Simulation summary

r²SCAN gives the Si_i defect in Sc2AsS (space group R-3m, no. 166) a ΔM_tot of the cell on adding one Si atom of 0.00 μ_B.
r²SCAN predicts that the Si_i defect in BaGdO2 (space group R-3m, no. 166) has a ΔM_tot of the cell on adding one Si atom of 0.45 μ_B.